Simulation summary

| Formula | Space group | Case | Method | Remark | Result |
|---|---|---|---|---|---|
| bare tungsten(110) | - | reaction [C5H7O2]* + Ru(tmm)(CO)3 → [C5H7O2]Ru(tmm)(CO)2* + CO (Ru(tmm)(CO)3 = tricarbonyl(trimethylenemethane)ruthenium) at a full inhibitor layer of acetylacetone (enol) (bound by Hacac → C5H7O2* + ½ H2; 2.7 per nm²), cell footprint 1.48 nm², gas pressure set to 10 Pa | transition-state theory on rev-vdW-DF2//r2SCAN+rVV10 | not checked against measurements; a higher saddle may lie on the way; from a constrained structure, not a true saddle; the top may be a constrained point on the way into the layer; with estimated vibrations | Arrhenius activation energy of the reaction from the adsorbed state (250 °C) 2.56 eV; log10 of the rate constant of the reaction from the adsorbed state in s⁻¹ (250 °C) -14.8; log10 of the reverse rate constant in s⁻¹ (250 °C) -2.0; log10 of the reaction probability per collision (250 °C) -29.6 |
| N_i at the (110) twin boundary in NiSi (MnP structure) | - | 1.47 at/nm² of solute | PBEsol | not checked against measurements | segregation energy from the same sort of site in bulk NiSi (negative if bound) (most stable site) -0.49 eV |
| bare TiN(100) | - | reaction [C5H7O2]* + Mo(NMe2)4 → NMe2* + [C5H7O2]Mo(NMe2)3* (Mo(NMe2)4 = tetrakis(dimethylamido)molybdenum) at a full inhibitor layer of acetylacetone (enol) (bound by Hacac → C5H7O2* + ½ H2; 3.4 per nm²), 1.78 nm² cell | optB88-vdW//r2SCAN+rVV10 | not checked against measurements; a structure isn't fully relaxed; from a constrained structure, not a true saddle; its electronic state is in doubt | transition-state energy (relative to the separated reactants) 3.53 eV; activation barrier (from the adsorbed state) 4.28 eV |
| gaseous MoO2(OiPr) | - | name: isopropoxodioxomolybdenum | r2SCAN-D4//ωB97X-D3(BJ) | not checked against measurements | vertical ionization energy 8.56 eV; adiabatic ionization energy 8.25 eV; vertical electron affinity 1.32 eV; adiabatic electron affinity 1.56 eV; anion vertical detachment energy 1.65 eV |
| the intermediate in the aqueous oxidation of the Ge-Ge bond of Ge(GeH3)F2-GeH3 (a cluster model of germanium) by H2O2 | - | 3 further explicit waters, etchant at 1 mol/L, multistep oxidation; at this point: adduct | ωB97M-V/SMD//B3LYP-D4 | - | Ge-Ge Wiberg bond order (bond to the leaving group) 0.93; intrinsic atomic orbital charge on the central Ge 0.95 e; intrinsic atomic orbital charge on the leaving Ge 0.28 e; Ge-O Wiberg bond order (new bond) 0.60 |
| N_O in amorphous In-Ga oxide (In:Ga = 1:2) | - | in place of an O atom that had two Ga neighbors at 1.84 and 1.88 Å and one In neighbor at 2.17 Å | DD-PBE0 | a learned potential made the glass; not checked against measurements, and a related check on crystals missed; a single hole may be bound too weakly; one site in one model; includes a lasting rearrangement of the glass | transition level below conduction band (+1/0) 1.22 eV; transition level above valence band (+1/0) 2.58 eV |
| pristine amorphous Al2O3 surface | - | reaction Al* + 3 HCl(g) + 2 PMe3(g) → Al vacancy holding 3 H + AlCl3(PMe3)2(g) at a top Al atom (originally bonded to 3 O), lateral cell area of 1.11 nm² | r2SCAN+rVV10 | not checked against measurements; one patch of a glass that a learned potential made | overall reaction energy per atom removed -4.63 eV |
| Ti(cyclo[CCHCHCHCH])Cl3 adsorbed on Si-terminated C54-TiSi2(111) | - | - | rev-vdW-DF2 | - | net Bader charge on the adsorbate -0.95 e; work function change on adsorption (one adsorbate per 1.36 nm²) -0.08 eV; highest harmonic wavenumber of the adsorbate 3150 cm-1 |
| IrF2 on the (211) surface of iridium precovered with 3.7 nitrogen atoms per nm² | - | simulation cell of 1.09 nm² in the surface plane | rev-vdW-DF2 | an adsorbed state may be short-lived | shortest bond from adsorbate Ir to surface Ir 2.54 Å; shortest bond from adsorbate F to surface Ir 2.19 Å; longest Ir-F bond length within the adsorbate 2.10 Å |
| the gas-phase dissociation SiH2(iBu) → SiH2 + iBu | - | - | PBE0-D3(BJ)//ωB97X-D3(BJ) | not checked against measurements | bond dissociation energy at 0 K 2.78 eV |
| O-vacancy defect in a-In-Ga-Zn-O of metal composition In:Ga:Zn = 3:1:1 (atomic) | - | independent structural model 2 with 168 atoms | HSE06 (relaxed in HSE06) | a learned potential made the glass; not checked against measurements | long-range migration barrier from the deepest site (charge +2) 1.71 eV |
| Si | Fd-3m | ordered Sb-for-Si substitution (1 per 16 Si sites), neutral Si15Sb supercell, space group F-43m, uniaxial tension along [111], all other stress components relaxed | r²SCAN | not checked against measurements; earlier instabilities weren't tested | ideal tensile strength (first peak of the true stress) 16.6 GPa; engineering tensile strain at the peak stress 16.2 %; change in the ideal tensile strength from the pure host's -22.5 % |